{"compound": "alpha-quartz SiO2", "space_group": "P3_221, trigonal", "system": "Ge-O pair (Ge_Si–O_i), charge +1, spin 1/2, about C1 symmetry, nucleus: Si with 4 O at 1.60 to 1.63 Å, 4.71 Å from the atom with the most spin", "method": "hybrid DFT (HSE06)", "remark": "the isotropic part lacks core polarization", "weakest principal silicon-29 hyperfine coupling [MHz]": -0.05, "intermediate-magnitude principal value of the ²⁹Si hyperfine tensor [MHz]": -0.21, "²⁹Si principal hyperfine coupling constant of largest magnitude [MHz]": -0.99}
{"compound": "Si-I", "system": "substitutional vanadium, charge 0, spin 1/2, about D2d symmetry, nucleus: Si with 4 Si at 2.35 to 2.36 Å, 3.88 Å from the atom with the most spin, mean of 8 alike", "method": "hybrid DFT (HSE06)", "remark": "the ground state is unsure; sensitive to the k-mesh; the isotropic part lacks core polarization", "weakest principal silicon-29 hyperfine coupling [MHz]": -12.0, "intermediate-magnitude principal value of the ²⁹Si hyperfine tensor [MHz]": -12.5, "²⁹Si principal hyperfine coupling constant of largest magnitude [MHz]": -12.8}